crystal  system  method  remark  work function of the bare surface [eV]
adsorbate-free Ir(111) surface  ordered monolayer of the amine C18H39N (R-NH2 → RNH2*, R = octadecyl), 4.49 molecules per nm², 2 per cell  r²SCAN+rVV10 on rev-vdW-DF2 geometries  not checked against measurements  5.64
adsorbate-free Al(111) surface  ordered monolayer of the thiol C6HF5S (R-SH → RS* + ½ H2, R = pentafluorophenyl), 4.15 molecules per nm², 2 per cell  optB88-vdW on rev-vdW-DF2 geometries  not checked against measurements; noisy by about 0.05 eV  4.21